Computed values

Calculations on the loss of one O atom from adsorbed MoO2Cl2 to the Mo(110) surface, leaving MoOCl2* and O*, at a CH3 precoverage of 7.1 per nm² (supercell area of 1.12 nm²) with rev-vdW-DF2 (remark: the saddle has no imaginary mode on a rigid slab) yield a d_TS(Mo-O), breaking bond of 2.91 Å, a Bader charge on the adsorbate in the transition state (net) of -2.17 e and a zero-point energy contribution to the forward activation barrier of -0.02 eV.